AgHgPS4 [Pc] / DFT-HSE06 / ε_inf 6.04 / RI 2.46 / birefringence 0.073 / reflectance in the transparent region below the gap 0.178 / electronic contribution to the polarizability 23.4 Å³ per formula unit
Sr₄Hf₃SnO₁₂ [P1̄, triclinic] / DFT-r2SCAN / ε_inf 4.01 / lattice contribution to the static dielectric constant 20.6 / RI 2.00 / birefringence 0.009 / reflectance in the transparent region below the gap 0.112 / electronic contribution to the polarizability 32.4 Å³ per formula unit
CsKNi(CN)₄ [C2/c, monoclinic] / DFT-r2SCAN / ε_inf 2.58 / lattice contribution to the static dielectric constant 3.00 / RI 1.61 / birefringence 0.198 / reflectance in the transparent region below the gap 0.054 / electronic contribution to the polarizability 17.6 Å³ per formula unit
La₄As₂O₄S₅ [P1, triclinic] / DFT-r2SCAN / ε_inf 5.76 / lattice contribution to the static dielectric constant 12.0 / RI 2.40 / birefringence 0.163 / reflectance in the transparent region below the gap 0.169 / electronic contribution to the polarizability 46.3 Å³ per formula unit
Ca₅MnO₆ [C2/m, monoclinic] / DFT-HSE06 / ε_inf 3.51 / RI 1.87 / birefringence 0.008 / reflectance in the transparent region below the gap 0.092 / electronic contribution to the polarizability 17.3 Å³ per formula unit
BaSr2SnS4 [Imma] / r²SCAN and r²SCAN+rVV10 (remark: has imaginary modes) / ε_inf 5.72 / RI 2.39 / birefringence 0.082 / reflectance in the transparent region below the gap 0.168 / electronic contribution to the polarizability 32.7 Å³ per formula unit / maximum polar-mode LO frequency ω_LO 279 cm⁻¹
titanium(IV) iodate [P1̄, triclinic] / DFT-r2SCAN / ε_inf 4.54 / lattice contribution to the static dielectric constant 24.4 / RI 2.13 / birefringence 0.252 / reflectance in the transparent region below the gap 0.131 / electronic contribution to the polarizability 33.7 Å³ per formula unit
CuBO₂ [I4̄2d, tetragonal] / DFT-r2SCAN / ε_inf 4.32 / lattice contribution to the static dielectric constant 6.02 / RI 2.08 / birefringence 0.013 / reflectance in the transparent region below the gap 0.123 / electronic contribution to the polarizability 4.02 Å³ per formula unit
Cd₄BeTe₅ [I4̄, tetragonal] / DFT-HSE06 / ε_inf 7.11 / RI 2.67 / birefringence 0.013 / reflectance in the transparent region below the gap 0.207 / electronic contribution to the polarizability 50.7 Å³ per formula unit
RbIn₅S₈ [C2/m, monoclinic] / DFT-HSE06 / ε_inf 5.94 / RI 2.44 / birefringence 0.104 / reflectance in the transparent region below the gap 0.175 / electronic contribution to the polarizability 50.2 Å³ per formula unit
Ta2TeO8 [C2/m] / DFT-r2SCAN (remark: has imaginary modes) / ε_inf 3.67 / RI 1.92 / birefringence 0.231 / reflectance in the transparent region below the gap 0.099 / electronic contribution to the polarizability 18.1 Å³ per formula unit / maximum polar-mode LO frequency ω_LO 970 cm⁻¹
hexagonal potassium hexafluorogermanate [P6₃mc, hexagonal] / DFT-HSE06 / ε_inf 1.95 / RI 1.40 / birefringence 0.007 / reflectance in the transparent region below the gap 0.027 / electronic contribution to the polarizability 7.47 Å³ per formula unit [experimental value: K2GeF6 (hexagonal): refractive index = 1.383 (at 589 nm, in the basal plane)]
AgTaO2(SeO3) [Pbcm] / DFT-HSE06 / ε_inf 4.02 / RI 2.01 / birefringence 0.087 / reflectance in the transparent region below the gap 0.112 / electronic contribution to the polarizability 13.7 Å³ per formula unit
yellow-phase RbSnI3 [Pnma] / r²SCAN and r²SCAN+rVV10 / ε_inf 4.99 / lattice contribution to the static dielectric constant 14.5 / RI 2.23 / birefringence 0.202 / reflectance in the transparent region below the gap 0.145 / electronic contribution to the polarizability 28.1 Å³ per formula unit
terbium chromate(V) [I4₁22, tetragonal] / r²SCAN+U and HSE06 / ε_inf 4.07 / lattice contribution to the static dielectric constant 8.86 / RI 2.02 / birefringence 0.217 / reflectance in the transparent region below the gap 0.114 / electronic contribution to the polarizability 9.62 Å³ per formula unit
KGaCr₂O₈ [C2/m, monoclinic] / DFT-HSE06 / ε_inf 3.15 / RI 1.78 / birefringence 0.129 / reflectance in the transparent region below the gap 0.078 / electronic contribution to the polarizability 17.7 Å³ per formula unit
La₄Si₂O₇Se₃ [I4₁/amd, tetragonal] / DFT-HSE06 / ε_inf 4.92 / RI 2.22 / birefringence 0.021 / reflectance in the transparent region below the gap 0.143 / electronic contribution to the polarizability 37.8 Å³ per formula unit
TlMnF4 [C2/c] / DFT-HSE06 / ε_inf 3.02 / RI 1.74 / birefringence 0.008 / reflectance in the transparent region below the gap 0.073 / electronic contribution to the polarizability 8.71 Å³ per formula unit
yttrium oxytungstate [P2₁2₁2₁, orthorhombic] / DFT-HSE06 / ε_inf 4.06 / RI 2.01 / birefringence 0.029 / reflectance in the transparent region below the gap 0.113 / electronic contribution to the polarizability 14.1 Å³ per formula unit
Ag(AsF6)F [Imma] / DFT-HSE06 / ε_inf 2.36 / RI 1.54 / birefringence 0.377 / reflectance in the transparent region below the gap 0.045 / electronic contribution to the polarizability 10.3 Å³ per formula unit
Zn₂In₂O₅ [R3m, rhombohedral] / DFT-r2SCAN / ε_inf 4.44 / lattice contribution to the static dielectric constant 9.55 / RI 2.11 / birefringence 0.029 / reflectance in the transparent region below the gap 0.127 / electronic contribution to the polarizability 14.8 Å³ per formula unit [experimental value: Zn2In2O5 (phase not stated): refractive index = 2.4 (film, approximate value)]
BaAl(BO3)F2 [P-62c] / DFT-r2SCAN / ε_inf 2.67 / lattice contribution to the static dielectric constant 6.23 / RI 1.63 / birefringence 0.038 / reflectance in the transparent region below the gap 0.058 / electronic contribution to the polarizability 8.27 Å³ per formula unit
CrGeSe₃ [P2₁/m, monoclinic] / DFT-HSE06 / ε_inf 12.8 / RI 3.58 / birefringence 0.998 / reflectance in the transparent region below the gap 0.318 / electronic contribution to the polarizability 20.7 Å³ per formula unit
Fe₄O₃F₅ [Cmcm, orthorhombic] / r²SCAN+U and HSE06 / ε_inf 4.20 / lattice contribution to the static dielectric constant 9.59 / RI 2.05 / birefringence 0.513 / reflectance in the transparent region below the gap 0.118 / electronic contribution to the polarizability 16.6 Å³ per formula unit